Formula  Symmetry  Functional  Calculated E$_{gap}$ [eV]
Ca2Fe2Ni15  R-3m  HSE  0.0
La3MnWO6S3  P63/m, No. 176  HSE  0.8
La$_{3}$Ir$_{4}$Si$_{4}$  Immm  r²SCAN  0.0
La$_{2}$SnO  P4/nmm  HSE  0.0